Calculated properties

Li2ScTiB6 [P3m1, No. 156] was studied in isotropic Eliashberg theory in r2SCAN, where its Tc (iso. Eliashberg, r2SCAN) equals 0.3 K.
The (111) surface of Li2CdSi [F-43m] was studied in r2SCAN+rVV10 (remark: may be polar), where its γ_surf equals 0.81 J m-2.
Within r2SCAN+U, GaCrVO4F [C2/m] is found to have a rigidity modulus of 54 GPa and a Young's modulus of 139 GPa.
FeScF5 [C2/c] was studied in r2SCAN+U, where its maximum magnetic moment on an individual atom equals 3.45 μB, its Js equals 0.00 T and its lowest energy among non-FM spin configurations, referenced to FM equals -2 meV per magnetic atom.
NaAgAl2O4 [P21, No. 4] was studied in r2SCAN+rVV10, where its formation energy equals -2.48 eV atom⁻¹.
Within r2SCAN, ordered Ga0.6Al1.4Se3 [Cc, No. 9] is found to have a volumetric mass density of 4.15 g cm⁻³, an energy above the lowest-energy combination of other phases of 3 meV/atom and a cohesive energy of 3.78 eV atom⁻¹.
cubic pyrochlore Pb2Ta2O7 was studied in r2SCANh (remark: without LO-TO splitting), where its highest phonon wavenumber at q = 0 (without LO–TO splitting) equals 860 cm-1.
Within Boltzmann equation in PET-MAD, on a structure that the potential relaxed and DFT didn't, NaAgCdSnSe4 [I-4, No. 82] (temperature: 300) is found to have an off-diagonal share of the lattice thermal conductivity at 300 K in an MLIP-based BTE calculation of 24.90 %, a Γ_4ph/Γ_total of heat-carrying modes (300 K, BTE, ML potential) of 33.7 %, a cutoff MFP giving half of the total lattice thermal conductivity at 300 K by the BTE with a machine-learned force field of 3.7 nm, a MLIP lattice thermal conductivity in the a direction at 300 K from the phonon BTE of 0.49 W/(m K), a MLIP-BTE κl ∥ b at 300 K of 0.49 W/(m K) and a phonon thermal conductivity along the c axis at 300 K from the BTE with an ML potential of 0.47 W/(m K).
Li5Cu2Si2 [P-3m1] was studied in r2SCAN, where its average volume per atom equals 12.9 Å³ per atom.
Within HSE06+D3, PF3 [P63mc, No. 186] is found to have an average volume per atom of 19.0 Å³ per atom.
Within r2SCAN, Pd5Zn2In2 [P4/mmm] is found to have an average volume per atom of 15.6 Å³ per atom.
Within HSE06, LaAlN2 [P21/c, No. 14] (remark: without LO-TO splitting) is found to have a highest phonon wavenumber at q = 0 (without LO–TO splitting) of 819 cm-1.
Within r2SCAN0, HgSi2O5 [Pbcn] is found to have a total magnetic moment per atom of 0.00 μB per atom.
Within PBEsol, the (101) surface of Y2PtO5 [C2/m] is found to have a work function Φ of 4.22 eV.
Within r2SCAN+rVV10, Zr2NbTe7 [I4/mmm] is found to have a volumetric mass density of 7.55 g cm⁻³, an energy above the lowest-energy combination of other phases of 21 meV/atom, a cohesive energy of 4.42 eV atom⁻¹ and a N(EF) of 0.02 per eV per atom.
Pb7Sb2F20 [Imm2, No. 44] was studied in r2SCAN+rVV10, where its static dielectric constant ε0 equals 29.4.
TiV2O6 [Amm2, No. 38] was studied in r2SCAN+U (remark: the magnetic order is undecided), where its total magnetic moment per atom equals 0.00 μB per atom.
Within strained cells' stresses (r2SCAN), lithium niobate-type ZnGeO3 (temperature: 300, bands: hse06, carriers: electrons, doping: 19) is found to have a P-wave modulus M as provided to AMSET of 379 GPa.
Within r2SCAN, Hf2Ta4V7 [R-3m, No. 166] (remark: the magnetic order is undecided) is found to have a maximum magnetic moment on an individual atom of 0.28 μB, a Js of 0.02 T, a magnitude of the spin polarization at the Fermi level of 0.00 % and a lowest energy among non-FM spin configurations, referenced to FM of 3 meV per magnetic atom.
The (110) face of β1-Cu3Al [Fm-3m, No. 225] was studied in r2SCAN, where its work function Φ equals 4.82 eV.
Within HSE06, BaSe2 [C2/c, No. 15] is found to have a calculated bandgap energy of 1.59 eV.
Within r2SCAN+DMFT at 600 K with a fixed double counting, Co6NiCuB4 [Pm] (double counting: fixed, bands: r2scan, kelvin: 600) is found to have a sensitivity of the electrical resistivity to a factor-of-ten decrease in the assumed scattering rate of 48 %.
SnAs3 [Pnnm, No. 58] was studied in r2SCAN, where its rigidity modulus equals 16 GPa and its Young's modulus equals 40 GPa.
Within r2SCAN+U, Cr2TiV2O10 [Pm] is found to have an average volume per atom of 11.2 Å³ per atom.
Bi2S3 [R-3m, No. 166] was studied in r2SCAN+rVV10, where its volumetric mass density equals 6.52 g cm⁻³, its energy above the lowest-energy combination of other phases equals 33 meV/atom and its cohesive energy equals 3.26 eV atom⁻¹. When Bi2S3 (Pnma) is measured, the cohesive energy is 2.89 eV per atom (heats of formation). When Bi2S3 (bismuthinite, stibnite type, Pnma) is measured, the density is 6.8081 g/cm³ (299 K, X-ray diffraction).
Within r2SCAN, Ba4PbBi2SbO12 [R-3, No. 148] is found to have an average volume per atom of 16.0 Å³ per atom.
IrC3O3Cl [Pma2] was studied in HSE06 with spin-orbit coupling, where its HSE06 spin splitting at the conduction band minimum equals 185 meV, its HSE06 linear spin-splitting constant α_CBM equals 1.09 eV Å, its Rashba contribution to the spin texture at the conduction band edge (HSE06) equals 51 %, its fraction of the CBM spin texture along a single axis (HSE06) equals 100 %, its overall single-axis fraction of the CBM spin texture (HSE06) equals 100 % and its valley splitting Δv of the valence band edge at the HSE06 level equals 0.000 meV.
Within r2SCAN, the (102) surface of Hg2MoO4 [P21/c] (remark: perhaps lowered by a distortion) is found to have a γ_surf of 0.22 J m-2.
stibiotantalite (TaSbO4) was studied in HSE06, where its formation energy equals -2.27 eV atom⁻¹.
Within r2SCAN+rVV10, NF3·HF [Cm, No. 8] is found to have a formation energy of -0.89 eV atom⁻¹.
Within r2SCAN, the (2-1-12) face of CoNiPt [P3112, No. 151] is found to have a γ_surf of 2.14 J m-2.
Within r2SCAN, Zr3TiN4 [Pm-3m] (remark: the magnetic order is undecided) is found to have a maximum magnetic moment on an individual atom of 0.28 μB, a Js of 0.00 T, a magnitude of the spin polarization at the Fermi level of 0.00 % and a lowest energy among non-FM spin configurations, referenced to FM of -2.5 meV per magnetic atom.